DFT results

Compound; Space group; Case; Functional; Remark; Result
one Cr atom on suspended single-layer 1T-HfSe2 with a closest-spaced pair of V_Se, one per face; -; at its adsorption site; r²SCAN+rVV10; the spin state depends on the k-mesh; "Hirshfeld-partitioned spin magnetization on Cr 4.23 μ_B; net spin moment 2 μ_B"
single Cr adatom on suspended graphene containing a divacancy with its 4 edge atoms alternately replaced by N and O; -; at its adsorption site; r²SCAN+rVV10; the spin state depends on the k-mesh; "Hirshfeld-partitioned spin magnetization on Cr 3.55 μ_B; net spin moment 4 μ_B"
one Cr atom on suspended single-layer 1T-SnS2 with a closest-spaced pair of V_S, one per face; -; at its adsorption site; r²SCAN+rVV10; the spin state depends on the k-mesh; "Hirshfeld-partitioned spin magnetization on Cr 3.05 μ_B; net spin moment 4 μ_B"
cubic Fe; Im-3m; Cr solute substituting for Fe at the screw dislocation with Burgers vector 1/2⟨111⟩, 1/2⟨111⟩ dislocation, line along ⟨111⟩, one defect every 7.4 Å along the dislocation; RPBE; functionals differ widely in iron; Hirshfeld moment on the Cr atom in the bulk crystal 1.91 μ_B
cubic Ni; Fm-3m; Ni-site Cr impurity at the edge dislocation (b = 1/2⟨110⟩), b = 1/2⟨110⟩, line direction ⟨112⟩, slip plane (111), defect spacing of 8.7 Å along the line; RPBE; the guest's moment changes sign between sites or methods; Hirshfeld moment on the Cr atom in the bulk crystal 2.15 μ_B